Relaxed structures from a DFT study of the reaction Al(CH3)2Cl* → Al(CH3)Cl* + CH3* on Al-terminated RuAl(100) precovered with 1.9 PF3 per nm²

They can include metastable forms and reference structures, such as a clean host or a free molecule. Learned potentials proposed many of the starting structures, and made any amorphous part.

A slab (Al48F6P2Ru36), relaxed in rev-vdW-DF2 with the first 48 atoms held:
92
Lattice="10.7907 0 0 -4.1503 9.9606 0 0 0 27.5" pbc="T T F"
Al 0 0 6
Al 4.15 0.83 6
Al 8.3 1.66 6
Al 1.66 2.49 6
Al 5.81 3.32 6
Al -0.83 4.15 6
Al 3.32 4.98 6
Al 7.471 5.81 6
Al 0.83 6.64 6
Al 4.98 7.471 6
Al -1.66 8.3 6
Al 2.49 9.131 6
Ru 2.075 0.415 7.496
Ru 6.225 1.245 7.496
Ru -0.415 2.075 7.496
Ru 3.735 2.905 7.496
Ru 7.886 3.735 7.496
Ru 1.245 4.565 7.496
Ru 5.395 5.395 7.496
Ru -1.245 6.225 7.496
Ru 2.905 7.056 7.496
Ru 7.055 7.886 7.496
Ru 0.415 8.716 7.496
Ru 4.565 9.546 7.496
Al 0 0 8.993
Al 4.15 0.83 8.993
Al 8.3 1.66 8.993
Al 1.66 2.49 8.993
Al 5.81 3.32 8.993
Al -0.83 4.15 8.993
Al 3.32 4.98 8.993
Al 7.471 5.81 8.993
Al 0.83 6.64 8.993
Al 4.98 7.471 8.993
Al -1.66 8.3 8.993
Al 2.49 9.131 8.993
Ru 2.075 0.415 10.489
Ru 6.225 1.245 10.489
Ru -0.415 2.075 10.489
Ru 3.735 2.905 10.489
Ru 7.886 3.735 10.489
Ru 1.245 4.565 10.489
Ru 5.395 5.395 10.489
Ru -1.245 6.225 10.489
Ru 2.905 7.056 10.489
Ru 7.055 7.886 10.489
Ru 0.415 8.716 10.489
Ru 4.565 9.546 10.489
Al 0.002 0.008 11.976
Al 4.153 0.804 11.991
Al 8.288 1.641 11.962
Al 1.653 2.485 11.976
Al 5.817 3.326 11.976
Al -0.817 4.17 11.962
Al 3.318 5.007 11.991
Al 7.468 5.802 11.976
Al 0.854 6.676 12.014
Al 4.955 7.463 11.991
Al -1.635 8.308 11.991
Al 2.466 9.095 12.013
Ru 3.735 2.905 13.445
Ru 7.055 7.886 13.445
Ru 2.084 0.409 13.532
Ru 6.198 1.238 13.525
Ru -0.424 2.081 13.481
Ru 7.894 3.729 13.481
Ru 1.273 4.572 13.526
Ru 5.386 5.402 13.532
Ru -1.25 6.253 13.526
Ru 4.57 9.517 13.525
Ru 2.952 7.025 13.659
Ru 0.368 8.747 13.659
Al 8.298 1.657 14.754
Al -0.828 4.153 14.754
Al 0.819 6.624 14.829
Al 2.502 9.148 14.83
Al -0.01 0.067 14.856
Al 1.594 2.474 14.858
Al 5.876 3.336 14.855
Al 7.481 5.744 14.857
Al 4.098 0.953 14.971
Al 3.373 4.858 14.969
Al 5.114 7.469 14.971
Al -1.794 8.302 14.969
F 1.705 2.532 16.648
F 5.768 3.267 16.647
F 7.492 5.868 16.648
F 6.607 9.901 16.648
P 3.739 2.896 16.756
P 7.046 7.885 16.756
F 3.744 2.876 18.374
F 7.027 7.883 18.374
